Simulation summary

r²SCAN+rVV10 predicts that Mo2Tc (space group P-3m1) has a bulk modulus B of 292 GPa.